First-principles data

gas-phase reaction ScCp2Cl → ScCp2 + Cl
functional: r2SCAN+rVV10//PBE0-D3(BJ)
remark: not checked against measurements
Δ_rH(298 K): 492.8 kJ mol⁻¹

gas-phase reaction CH3CH(CH3)NCH2 → CH3CHCH3 + CH2N
functional: rev-vdW-DF2//PBE0-D3(BJ)
remark: not checked against measurements
Δ_rH(298 K): 299.3 kJ mol⁻¹

gas-phase reaction RuO4 + SiF(OH)(OSiH3)2 → RuO3(OSiF(OSiH3)2)(OH), second reactant: a molecular model of a silanol beside a fluoride; surface modeled: silica
functional: r2SCAN-D4//ωB97X-D3(BJ)
remark: not checked against measurements; a species has a lower, rearranged form
Δ_rH(298 K): 86.5 kJ mol⁻¹

the gas-phase reaction Co(acac)(C2H4)2 + NH3 → Co(NH2)(C2H4)2 + Hacac, acac: acetylacetonato
functional: CCSD(T)//PBE0-D3(BJ)
remark: not checked against measurements; a ground state's spin is unsure; a large T1 diagnostic
ΔH_rxn at 298 K: 131.6 kJ mol⁻¹

gas-phase reaction Ga(NEtMe) → GaH + MeN=CHMe
functional: ωB97M-V//PBE0-D3(BJ)
remark: not checked against measurements
ΔH_rxn at 298 K: 152.1 kJ mol⁻¹
ΔG_r at 298 K and 1 bar: 109 kJ mol⁻¹
ΔG_r at 500 K and 1 bar: 79 kJ mol⁻¹
ΔG_r at 700 K and 1 bar: 49 kJ mol⁻¹

gas-phase reaction TaCl5 + SiH4 → TaHCl4 + SiH3Cl
functional: ωB97M(2)//PBE0-D3(BJ)
remark: not checked against measurements
ΔH_rxn at 298 K: 37.1 kJ mol⁻¹

the gas-phase reaction Ru(allyl)2(cod) + NH3 → Ru(allyl)(NH2)(cod) + propene, cod: 1,5-cyclooctadiene
functional: r2SCAN-D4//PBE0-D3(BJ)
remark: not checked against measurements
ΔH_rxn at 298 K: 79.3 kJ mol⁻¹

gas-phase reaction Ge(NEt2)4 + H2S → Ge(NEt2)3(SH) + HNEt2
functional: r2SCAN-D4//PBE0-D3(BJ)
remark: not checked against measurements
ΔH_rxn at 298 K: -47.4 kJ mol⁻¹

the gas-phase ligand exchange MoO2(acac)2 + AlH3 → MoH(O)2(acac) + AlH2(acac), acac: acetylacetonate
functional: PW6B95-D3(BJ)//ωB97X-D3(BJ)
remark: not checked against measurements
Δ_rH(298 K): -145.2 kJ mol⁻¹

gas-phase reaction SiI(CH3)3 → C2H6 + SiICH3
functional: RPBE//PBE0-D3(BJ)
remark: not checked against measurements
Δ_rH(298 K): 198.6 kJ mol⁻¹

gas-phase abstraction Al(N(CH3)2)3 + OH → Al(CH3NCH2)(N(CH3)2)2 + H2O
functional: PW6B95-D3(BJ)//ωB97X-D3(BJ)
Δ_rH(298 K): -114.9 kJ mol⁻¹

gas-phase conversion of TaBr₅ to Ta(SiH₃)Br₄ via silylation by Si₂H₆ with release of SiH₃Br
functional: PBE0-D3(BJ)//ωB97X-D3(BJ)
remark: not checked against measurements
Δ_rH(298 K): 30.2 kJ mol⁻¹

the gas-phase reaction Si(OMe)4 + H2S → Si(OMe)3(SH) + MeOH
functional: CCSD(T)//PBE0-D3(BJ)
remark: not checked against measurements
ΔH_rxn at 298 K: 60.4 kJ mol⁻¹

the gas-phase reaction Nb(OEt)5 + HF → NbF(OEt)4 + EtOH
functional: ωB97M-V//PBE0-D3(BJ)
remark: not checked against measurements
ΔH_rxn at 298 K: -44.3 kJ mol⁻¹
ΔG_r at 298 K and 1 bar: -58 kJ mol⁻¹
ΔG_r at 500 K and 1 bar: -68 kJ mol⁻¹
ΔG_r at 700 K and 1 bar: -78 kJ mol⁻¹

ligand-exchange pathway from RhCl₃ + Al(C₂H₅)₃ to Rh(C₂H₅)Cl₂ + Al(C₂H₅)₂Cl in the gas phase
functional: PW6B95-D3(BJ)//ωB97X-D3(BJ)
remark: not checked against measurements; a ground state's spin is unsure
Δ_rH(298 K): -202.2 kJ mol⁻¹

the gas-phase ligand exchange Cu(acac)2 + AlCl3 → Cu(acac)Cl + Al(acac)Cl2, acac: acetylacetonate
functional: r2SCAN-D4//ωB97X-D3(BJ)
remark: not checked against measurements
Δ_rH(298 K): -121.3 kJ mol⁻¹

gas-phase reaction ZrH4 + HF → ZrH3F + H2
functional: r2SCAN-D4//PBE0-D3(BJ)
remark: not checked against measurements
ΔH_rxn at 298 K: -252.3 kJ mol⁻¹

gas-phase reaction Ir(CH2CHCHCH2)Cp → Ir(CH2CHCHCH)Cp + H
functional: PBE0-D3(BJ)
remark: not checked against measurements
Δ_rH(298 K): 401.0 kJ mol⁻¹
reaction entropy ΔS at T = 298 K and p = 1 bar: 128 J/(mol K)

gas-phase reaction Ni(tmeda)Cl2 → Ni(tmeda)Cl + Cl, tmeda: tetramethylethylenediamine
functional: ωB97M(2)//PBE0-D3(BJ)
remark: not checked against measurements; far from the other functionals
Δ_rH(298 K): 314.5 kJ mol⁻¹

gas-phase reaction Al(CH3)3 + cyclo[OSiH2OSiH2] → Al(OSiH2OSiH2CH3)(CH3)2, second reactant: a molecular model of a siloxane ring of two Si; surface modeled: silica
functional: r2SCAN-D4//ωB97X-D3(BJ)
remark: not checked against measurements; the new group bends back onto the metal, which a surface may not allow
Δ_rH(298 K): -204.4 kJ mol⁻¹

gas-phase conversion of TiF₄ to Ti(SiH₃)F₃ via silylation by Si₂H₆ with release of SiH₃F
functional: ωB97M-V//ωB97X-D3(BJ)
remark: not checked against measurements
Δ_rH(298 K): 60.2 kJ mol⁻¹
Δ_rG(100 °C, 1 bar): 52.5 kJ mol⁻¹
Δ_rG(200 °C, 1 bar): 51.0 kJ mol⁻¹
Δ_rG(300 °C, 1 bar): 49.6 kJ mol⁻¹
Δ_rG(400 °C, 1 bar): 48.3 kJ mol⁻¹

gas-phase reaction SiH3(NsBu2) → SiH(NsBu2) + H2
functional: ωB97M-V//PBE0-D3(BJ)
ΔH_rxn at 298 K: 145.7 kJ mol⁻¹
ΔG_r at 298 K and 1 bar: 113 kJ mol⁻¹
ΔG_r at 500 K and 1 bar: 88 kJ mol⁻¹
ΔG_r at 700 K and 1 bar: 64 kJ mol⁻¹

insertion reaction TiI₄ + SiH₂ → Ti(SiH₂I)I₃ in the gas phase
functional: ωB97M-V//ωB97X-D3(BJ)
remark: this method missed its lab check on transition metals' reaction enthalpies
Δ_rH(298 K): -168.0 kJ mol⁻¹
Δ_rG(100 °C, 1 bar): -115.9 kJ mol⁻¹
Δ_rG(200 °C, 1 bar): -101.2 kJ mol⁻¹
Δ_rG(300 °C, 1 bar): -86.5 kJ mol⁻¹
Δ_rG(400 °C, 1 bar): -71.9 kJ mol⁻¹

the gas-phase reaction GaH2(NEt2) → GaH + HNEt2
functional: r2SCAN-D4//PBE0-D3(BJ)
remark: not checked against measurements
ΔH_rxn at 298 K: 128.1 kJ mol⁻¹

the gas-phase reaction PMe3 + NH3 → PMe2(NH2) + CH4
functional: PBE0-D3(BJ)
remark: not checked against measurements
ΔH_rxn at 298 K: -18.9 kJ mol⁻¹
reaction entropy ΔS_r (298 K, 1 bar): 6 J/(mol K)

the gas-phase silylation In(CH3)3 + SiH2Cl2 → In(SiHCl2)(CH3)2 + CH4
functional: r2SCAN-D4//ωB97X-D3(BJ)
remark: not checked against measurements
Δ_rH(298 K): -56.0 kJ mol⁻¹

the gas-phase reaction NbI5 + H2O → NbI4(OH) + HI
functional: ωB97M(2)//PBE0-D3(BJ)
remark: not checked against measurements
ΔH_rxn at 298 K: 5.0 kJ mol⁻¹

gas-phase protolysis Pt(CH3)2(cod) + HCl → Pt(CH3)(cod)Cl + CH4, cod: 1,5-cyclooctadiene
functional: r2SCAN-D4//ωB97X-D3(BJ)
remark: the same calculation in ωB97M-V missed its lab check on transition metals' reaction enthalpies
Δ_rH(298 K): -126.7 kJ mol⁻¹

gas-phase reaction Al(hfac)(CH3)2 → Al(CH3)2 + hfac, hfac: hexafluoroacetylacetonate
functional: RPBE//PBE0-D3(BJ)
remark: not checked against measurements
Δ_rH(298 K): 506.3 kJ mol⁻¹

gas-phase reaction SeEt2 + H2O → SeEt(OH) + C2H6
functional: PBE0-D3(BJ)
remark: not checked against measurements
ΔH_rxn at 298 K: 60.4 kJ mol⁻¹
reaction entropy ΔS_r (298 K, 1 bar): 12 J/(mol K)

gas-phase reaction Al(CH3)2Cp → Al(CH3)2 + Cp
functional: r2SCAN-D4//PBE0-D3(BJ)
remark: not checked against measurements
Δ_rH(298 K): 318.4 kJ mol⁻¹

the gas-phase reaction Al(Me-amd)(CH3)2 → AlH(CH3)2 + CH3NC(CH3)NCH2, Me-amd: N,N'-dimethylacetamidinate
functional: RPBE//PBE0-D3(BJ)
remark: the same calculation in ωB97M-V missed its lab check
Δ_rH(298 K): 264.5 kJ mol⁻¹